Crystal & Symmetry & Case & Functional & Remark & ⟨d(H–In)⟩ over 2 In neighbors of the defect H [Å] \\
\hline
zinc-blende InP & No. 216 & H$_{\mathrm{i}}$–V$_{\mathrm{P}}$, defect charge 0, point group C2v & RPBE at r2SCAN's lattice & the cell may be too small; may depend on the cell's size and k-points & 2.001 \\